DFT results

Crystal	Case	Functional	Remark	Sphere-projected s population difference for the same atom (defective minus defect-free)
amorphous indium gallium zinc oxide with an atomic ratio of In:Ga:Zn = 10:1:1	Ga atom (with a share of the trapped electrons; neighbours O at 1.84, 1.86 and 1.94 Å; nearest metal In at 2.76 Å; 1.69 Å from the defect) at an O vacancy (charge 0; the missing O was bonded to 2 In, 1 Ga and 1 Zn; nearest metals In at 1.4 Å, Ga at 1.7 Å, In at 2.5 Å, Zn at 2.6 Å and In at 3.5 Å)	r²SCAN	a learned potential made the glass	0.08
amorphous indium gallium zinc oxide with an atomic ratio of In:Ga:Zn = 5:1:6	In atom (with a share of the trapped electrons; neighbours O at 2.06, 2.17, 2.35 and 2.48 Å; nearest metal In at 2.73 Å; 4.89 Å from the defect) at interstitial H (charge -1; as a hydroxyl; nearest metals Zn at 2.6 Å, In at 2.7 Å, Ga at 2.8 Å, Zn at 2.8 Å and In at 2.8 Å)	r²SCAN	a learned potential made the glass; it may ionize in a larger cell; metals trap two of the electrons, and in HSE06 such forms are almost never as stable as charge +1	0.12
amorphous Ga-Zn oxide (Ga:Zn = 5:1)	Ga atom (with a share of the trapped electrons; neighbours O at 1.86, 1.91 and 1.93 Å; nearest metal Ga at 2.54 Å; 3.04 Å from the defect) at interstitial H (charge -1; as a hydroxyl; nearest metals Ga at 2.3 Å, Ga at 2.3 Å, Zn at 3.0 Å, Ga at 3.0 Å and Ga at 3.1 Å)	r²SCAN	a learned potential made the glass; the structure isn't a minimum in HSE06; metals trap two of the electrons	0.07
amorphous oxide of Ga and Zn in the atomic ratio 1:2	Zn atom (with a share of the trapped electrons; neighbours O at 1.93, 2.03 and 2.07 Å; nearest metal Zn at 2.40 Å; 1.83 Å from the defect) at an O vacancy (charge 0; the missing O was bonded to 1 Ga and 3 Zn; nearest metals Zn at 1.7 Å, Zn at 1.8 Å, Zn at 1.9 Å, Ga at 3.0 Å and Zn at 3.2 Å)	r²SCAN	a learned potential made the glass; includes a lasting rearrangement of the glass	0.08
amorphous oxide of Ga and Zn in the atomic ratio 1:5	Zn atom (with a share of the trapped electrons; neighbours O at 1.99, 2.00 and 2.19 Å; nearest metal Ga at 2.44 Å; 1.75 Å from the defect) at an O vacancy (charge 0; the missing O was bonded to 1 Ga and 3 Zn; nearest metals Ga at 1.6 Å, Zn at 1.7 Å, Zn at 2.6 Å, Zn at 2.8 Å and Ga at 3.2 Å)	r²SCAN	a learned potential made the glass	0.08
amorphous indium gallium zinc oxide with an atomic ratio of In:Ga:Zn = 2:1:1	In atom (with a share of the trapped electrons; neighbours O at 2.17, 2.21, 2.25 and 2.44 Å; nearest metal Ga at 3.18 Å; 4.09 Å from the defect) at interstitial H (charge -1; as a hydroxyl; nearest metals Ga at 2.2 Å, Zn at 2.3 Å, In at 2.4 Å, In at 3.0 Å and In at 3.0 Å)	r²SCAN	a learned potential made the glass; it may ionize in a larger cell; metals trap two of the electrons, and in HSE06 such forms are almost never as stable as charge +1	0.23
amorphous indium gallium zinc oxide with an atomic ratio of In:Ga:Zn = 4:1:1	In atom (with a share of the trapped electrons; neighbours O at 2.19, 2.22, 2.38 and 2.50 Å; nearest metal Ga at 2.70 Å; 1.72 Å from the defect) at an O vacancy holding one H (charge -1; as H on metal; the missing O was bonded to 2 In, 1 Ga and 1 Zn; nearest metals In at 1.7 Å, Ga at 1.8 Å, Zn at 2.3 Å, In at 2.5 Å and Zn at 3.8 Å)	r²SCAN	a learned potential made the glass; metals trap two of the electrons, and in HSE06 such forms are almost never as stable as charge +1	0.19
amorphous oxide of In and Zn in the atomic ratio 1:2	Zn atom (with a share of the trapped electrons; neighbours O at 1.95, 2.01 and 2.07 Å; nearest metal Zn at 2.53 Å; 1.65 Å from the defect) at an O vacancy (charge 0; the missing O was bonded to 1 In and 3 Zn; nearest metals Zn at 1.5 Å, Zn at 1.7 Å, Zn at 1.8 Å, In at 2.8 Å and In at 2.9 Å)	r²SCAN	a learned potential made the glass	0.06
amorphous In-Zn oxide (In:Zn = 1:1)	In atom (with a share of the trapped electrons; neighbours O at 2.07, 2.15, 2.31 and 2.58 Å; nearest metal In at 2.67 Å; 2.65 Å from the defect) at interstitial H (charge -1; as a hydroxyl; nearest metals In at 2.6 Å, Zn at 2.6 Å, In at 2.6 Å, In at 2.9 Å and Zn at 2.9 Å)	r²SCAN	a learned potential made the glass; metals trap two of the electrons, and in HSE06 such forms are almost never as stable as charge +1; includes a lasting rearrangement of the glass	0.17
amorphous In-Ga oxide (In:Ga = 1:2)	In atom (with a share of the trapped electrons; neighbours O at 2.08, 2.23, 2.41 and 2.45 Å; nearest metal Ga at 2.70 Å; 1.87 Å from the defect) at an O vacancy (charge 0; the missing O was bonded to 1 In and 2 Ga; nearest metals Ga at 1.5 Å, In at 1.9 Å, Ga at 2.4 Å, In at 3.2 Å and Ga at 3.6 Å)	r²SCAN	a learned potential made the glass	0.15
amorphous indium gallium zinc oxide with an atomic ratio of In:Ga:Zn = 1:2:1	Zn atom (with a share of the trapped electrons; neighbours O at 1.95, 1.97 and 2.00 Å; nearest metal In at 2.64 Å; 5.17 Å from the defect) at interstitial H (charge -1; as a hydroxyl; nearest metals In at 2.6 Å, In at 2.6 Å, Ga at 2.7 Å, Ga at 2.8 Å and Ga at 3.0 Å)	r²SCAN	a learned potential made the glass; metals trap two of the electrons, and in HSE06 such forms are almost never as stable as charge +1; includes a lasting rearrangement of the glass	0.05
amorphous indium gallium zinc oxide with an atomic ratio of In:Ga:Zn = 1:3:2	Zn atom (with a share of the trapped electrons; neighbours O at 1.98, 2.02 and 2.10 Å; nearest metal Ga at 2.47 Å; 1.61 Å from the defect) at an O vacancy with one H 3.9 Å away (charge -1; as H on metal; the missing O was bonded to 1 Ga and 3 Zn; the metals nearest to the vacant site are Ga at 1.6 Å, Zn at 1.6 Å, Ga at 2.0 Å, Ga at 3.2 Å and Ga at 3.3 Å)	r²SCAN	a learned potential made the glass; it may ionize in a larger cell; metals trap two of the electrons, and in HSE06 such forms are almost never as stable as charge +1	0.08
amorphous In-Ga-Zn oxide (In:Ga:Zn = 2:1:2)	In atom (with a share of the trapped electrons; neighbours O at 2.11, 2.23, 2.24, 2.25 and 2.41 Å; nearest metal In at 2.93 Å; 1.97 Å from the defect) at an O vacancy (charge 0; the missing O was bonded to 2 In and 1 Ga; nearest metals In at 1.5 Å, In at 2.0 Å, Ga at 2.1 Å, Ga at 3.2 Å and Zn at 3.4 Å)	r²SCAN	a learned potential made the glass	0.06
amorphous oxide of In and Ga in the atomic ratio 1:5	Ga atom (with a share of the trapped electrons; neighbours O at 1.89, 1.95 and 1.97 Å; nearest metal Ga at 2.52 Å; 1.97 Å from the defect) at an O vacancy holding one H (charge -1; as H on metal; the missing O was bonded to 1 In and 2 Ga; nearest metals Ga at 1.3 Å, Ga at 2.0 Å, In at 2.2 Å, Ga at 3.5 Å and Ga at 3.6 Å)	r²SCAN	a learned potential made the glass; metals trap two of the electrons, and in HSE06 such forms are almost never as stable as charge +1	0.17
amorphous indium gallium zinc oxide with an atomic ratio of In:Ga:Zn = 2:3:1	In atom (with a share of the trapped electrons; neighbours O at 2.11, 2.14, 2.16 and 2.24 Å; nearest metal In at 2.75 Å; 4.32 Å from the defect) at interstitial H (charge -1; as a hydroxyl; nearest metals Ga at 2.5 Å, In at 2.7 Å, Ga at 2.9 Å, In at 2.9 Å and Ga at 3.1 Å)	r²SCAN	a learned potential made the glass; metals trap two of the electrons, and in HSE06 such forms are almost never as stable as charge +1	0.11
amorphous indium gallium zinc oxide with an atomic ratio of In:Ga:Zn = 2:1:3	Ga atom (with a share of the trapped electrons; neighbours O at 1.86, 1.88 and 1.94 Å; nearest metal Zn at 2.53 Å; 1.56 Å from the defect) at an O vacancy (charge 0; the missing O was bonded to 1 Ga and 3 Zn; nearest metals Ga at 1.6 Å, Zn at 1.7 Å, Zn at 1.9 Å, Zn at 2.4 Å and Zn at 3.4 Å)	r²SCAN	a learned potential made the glass	0.07
amorphous indium gallium zinc oxide with an atomic ratio of In:Ga:Zn = 1:1:4	Ga atom (with a share of the trapped electrons; neighbours O at 1.88, 1.90 and 1.92 Å; nearest metal In at 2.58 Å; 1.55 Å from the defect) at an O vacancy with one H 4.2 Å away (charge -1; as H on metal; the missing O was bonded to 1 In and 3 Zn; the metals nearest to the vacant site are Ga at 1.5 Å, In at 1.8 Å, Zn at 2.5 Å, Zn at 2.6 Å and Zn at 3.3 Å)	r²SCAN	a learned potential made the glass; metals trap two of the electrons, and in HSE06 such forms are almost never as stable as charge +1	0.11
amorphous In-Ga-Zn oxide (In:Ga:Zn = 1:3:6)	Ga atom (with a share of the trapped electrons; neighbours O at 1.86, 1.87 and 1.94 Å; nearest metal Ga at 2.47 Å; 3.95 Å from the defect) at interstitial H (charge -1; as a hydroxyl; nearest metals Zn at 2.4 Å, In at 2.6 Å, Ga at 2.6 Å, Ga at 2.6 Å and Zn at 2.7 Å)	r²SCAN	a learned potential made the glass; metals trap two of the electrons, and in HSE06 such forms are almost never as stable as charge +1	0.11
amorphous oxide of In and Ga in the atomic ratio 2:1	In atom (with a share of the trapped electrons; neighbours O at 2.05, 2.13, 2.14 and 2.35 Å; nearest metal Ga at 3.27 Å; 1.92 Å from the defect) at an O vacancy (charge 0; the missing O was bonded to 2 In and 1 Ga; nearest metals In at 1.9 Å, In at 2.1 Å, Ga at 2.2 Å, In at 3.6 Å and In at 3.6 Å)	r²SCAN	a learned potential made the glass; it may ionize in a larger cell	0.09
amorphous In-Ga-Zn oxide (In:Ga:Zn = 1:4:1)	Ga atom (with a share of the trapped electrons; neighbours O at 1.90, 1.93 and 1.96 Å; nearest metal Ga at 2.42 Å; 1.24 Å from the defect) at an O vacancy (charge 0; the missing O was bonded to 3 Ga; nearest metals Ga at 1.2 Å, Ga at 1.7 Å, Ga at 3.0 Å, Zn at 3.1 Å and Ga at 3.5 Å)	r²SCAN	a learned potential made the glass	0.14
amorphous Ga-Zn oxide (Ga:Zn = 1:1)	Ga atom (with a share of the trapped electrons; neighbours O at 1.93, 1.93 and 1.96 Å; nearest metal Zn at 2.38 Å; 4.32 Å from the defect) at interstitial H (charge -1; as a hydroxyl; nearest metals Ga at 2.3 Å, Zn at 2.4 Å, Zn at 2.6 Å, Zn at 2.7 Å and Zn at 2.9 Å)	r²SCAN	a learned potential made the glass; metals trap two of the electrons	0.16
amorphous In-Ga-Zn oxide (In:Ga:Zn = 5:1:3)	Zn atom (with a share of the trapped electrons; neighbours O at 2.01, 2.03 and 2.04 Å; nearest metal Zn at 2.66 Å; 1.55 Å from the defect) at an O vacancy (charge 0; the missing O was bonded to 2 In and 2 Zn; nearest metals Zn at 1.6 Å, Zn at 1.7 Å, In at 2.0 Å, In at 2.3 Å and Ga at 3.3 Å)	r²SCAN	a learned potential made the glass; the structure isn't a minimum in HSE06	0.05
amorphous oxide of In and Ga in the atomic ratio 3:1	Ga atom (with a share of the trapped electrons; neighbours O at 1.85, 1.88 and 1.95 Å; nearest metal In at 2.96 Å; 3.04 Å from the defect) at interstitial H (charge -1; as a hydroxyl; nearest metals Ga at 2.3 Å, In at 2.6 Å, In at 2.8 Å, Ga at 3.0 Å and In at 3.3 Å)	r²SCAN	a learned potential made the glass; the structure isn't a minimum in HSE06; it may ionize in a larger cell; metals trap two of the electrons, and in HSE06 such forms are almost never as stable as charge +1; includes a lasting rearrangement of the glass	0.16
amorphous In-Zn oxide (In:Zn = 5:1)	In atom (with a share of the trapped electrons; neighbours O at 2.09, 2.11, 2.16 and 2.19 Å; nearest metal Zn at 2.98 Å; 2.12 Å from the defect) at an O vacancy (charge 0; the missing O was bonded to 3 In and 1 Zn; nearest metals In at 2.1 Å, Zn at 2.1 Å, In at 2.1 Å, In at 2.4 Å and In at 3.8 Å)	r²SCAN	a learned potential made the glass; it may ionize in a larger cell	0.07